At the DFT-PBEsol level, W5Mo4Fe (P4/mmm) shows an electronic density of states near the Fermi level (within about 0.2 eV) of 0.603 states/eV per atom, a DOS spin polarization near E_F of 0.06 % and a largest local magnetic moment (spin contribution) of 1.915 μ_B.

At the rev-vdW-DF2 level, monoclinic SnPt₃S₃Se₅ (Pm, no. 6) shows an electronic density of states near the Fermi level (within about 0.4 eV) of 0.190 states/eV per atom.

At the MACE-MPA-0 (machine-learned potential) level, CaLa2O4 (Fd-3m) shows a ΔH_f of -3.36 eV per atom.

According to DFT-r2SCAN, rhombohedral Zr₃N₂ (R3̄c, no. 167) has a calculated band gap of 0.00 eV.

At the DFT-PBEsol level, monoclinic CoCu₅ (P2/m, no. 10) shows a V/N of 11.1 Å^3/atom.

According to rVV10+SOC, SrPb2Te3 (P-3m1) has a frequency of the lowest Γ-point optical mode (negative values denote imaginary frequencies) of 31.97 cm⁻¹.

At the rVV10 level, monoclinic MnVSe₃ (P2₁/m, no. 11) shows a ΔH_f of -0.54 eV per atom.

At the DFT-PBEsol level, cubic Mo₇Co (Im3̄m, no. 229) (remark: without LO-TO splitting) shows an ω_max(Γ) of 278 cm⁻¹.

At the DFT-HSE06 level, monoclinic MnFeCo₃Ni₃ (C2/m, no. 12) shows a magnetic moment per atom of 1.86 Bohr magnetons per atom.

According to HISS+SOC, monoclinic C₁₀H₈I₂N₂Ni (C2/c, no. 15) has a calculated band gap of 2.44 eV.

According to PET-OMAD-S (machine-learned potential), monoclinic Zr₂V₂Si₃ (C2/m, no. 12) (remark: without LO-TO splitting) has an ω_max(Γ) of 417 cm⁻¹.

At the MACE-MPA-0 (machine-learned potential) level, trigonal ordered Hf₀.₅Ti₁.₅SiC₃ (P3m1, no. 156) shows an elastic tensor component C44 of 35.44 GPa, a ν_H of 0.363, a longitudinal wave speed c_L in a polycrystal of 6.527 km/s, a shear sound speed (polycrystalline) of 3.030 km/s and a Debye characteristic temperature from elastic data of 435.4 K.

According to rVV10, orthorhombic VBr₂Cl (Ama2, no. 40) has a V/N of 26.4 Å^3/atom.

At the DFT-PBEsol level, rhombohedral ordered Ca₂NBr₀.₅I₀.₅ (R3̄m, no. 166) shows an elastic tensor component C13 of 26.39 GPa, an elastic tensor component C33 of 102.5 GPa, an elastic tensor component C44 of 31.17 GPa, a ν_H of 0.234, a longitudinal wave speed c_L in a polycrystal of 5.268 km/s and a shear sound speed (polycrystalline) of 3.104 km/s.

At the DFT (LDA) level, hexagonal BiCl₅ (P6₃/mmc, no. 194) (remark: doubtful: the gap is so narrow that the bands may be crossed or inverted) shows a calculated band gap of 0.02 eV.

At the vdW-DF-cx level, monoclinic Cr₂TiTaN₄ (Cm, no. 8) shows an electronic density of states near the Fermi level (within about 0.4 eV) of 0.396 states/eV per atom.

According to DFT-r2SCAN, rhombohedral Y₄HfSi₃O₁₄ (R3̄m, no. 166) has a V/N of 10.8 Å^3/atom.

According to rev-vdW-DF2, Mg2Sn3ZnO6 (Pm) has a strong optical absorption onset E_onset at 10 μm⁻¹ of 2.070 eV, an optical reflectivity at a wavelength of 589 nm of 27.52 %, an optical constant n at 589 nm of 3.100, a k at 589 nm of 0.545, an optical constant n at 193 nm of 1.590 and a k at 193 nm of 1.263.

At the DFT-PBEsol level, tetragonal SrAu₂Ga₂ (P4/nmm, no. 129) (at 2 GPa) shows an electronic density of states near the Fermi level (within about 0.2 eV) of 0.432 states/eV per atom.

At the MACE-MPA-0 (machine-learned potential) level, trigonal Sr₃Sc₂HfO₉ (P3̄m1, no. 164) (remark: without LO-TO splitting) shows an ω_max(Γ) of 724 cm⁻¹.

According to SOGGA, monoclinic TaIr₅ (C2/m, no. 12) has an electronic density of states near the Fermi level (within about 0.2 eV) of 0.858 states/eV per atom.

According to DFT-r2SCAN, orthorhombic Sc₄S₃ (Cmmm, no. 65) ((001) in-plane biaxial strain of -4.5%) has an electronic density of states near the Fermi level (within about 0.2 eV) of 0.448 states/eV per atom, an elastic strain energy of 48.60 meV/atom and an average in-plane stress (tensile positive) of -9.495 GPa.

According to BEEF-vdW, rhombohedral MgSnS₃ (R3̄, no. 148) has a direction-averaged hole mass m_h (harmonic mean) of 0.845 mₑ.

At the DFT-HSE06 level, monoclinic Y₂O₃ (at 20 GPa) shows a calculated band gap of 5.91 eV. In experiments on Y2O3 (cubic, Ia-3) at ambient pressure, the band gap is 5.6 eV.

According to DFT-PBEsol, orthorhombic ordered Cd₀.₂₅Mg₀.₇₅O (Pmm2, no. 25) has an electron band mass of 0.29 mₑ.

According to rVV10, tetragonal AuSnBi (I4mm, no. 107) has a frequency of the lowest Γ-point optical mode (negative values denote imaginary frequencies) of 19.05 cm⁻¹.

At the DFT-r2SCAN level, tetragonal La₁₀Ag₈LiZn (I4/mmm, no. 139) shows a V/N of 27.7 Å^3/atom.

According to DFT (LDA), trigonal BaPb₂Te₃ (P3̄m1, no. 164) ((0001) in-plane biaxial strain of -1%) has a strong optical absorption onset E_onset at 10 μm⁻¹ of 1.800 eV, an optical reflectivity at a wavelength of 589 nm of 53.48 %, an optical constant n at 589 nm of 5.954, a k at 589 nm of 1.685, an optical constant n at 193 nm of 1.390 and a k at 193 nm of 1.324.

At the PET-OMat-S (machine-learned potential) level, Hf2Ir2Co2SnAl (P-4m2) shows a frequency of the lowest Γ-point optical mode (negative values denote imaginary frequencies) of 90.18 cm⁻¹.

According to DFT-r2SCAN, rhombohedral ordered Ge₀.₅Si₀.₅C (R3m, no. 160) has an electronic density of states near the Fermi level (within about 0.2 eV) of 0.161 states/eV per atom.

At the DFT-PBEsol level, monoclinic Zr₂Nb₂B₃ (C2/m, no. 12) shows an incompressibility of 160 GPa.

According to DFT-r2SCAN, tetragonal MnAu₉Cu₂ (P4/mmm, no. 123) (at 5 GPa) has a magnetic moment per atom of 0.38 Bohr magnetons per atom.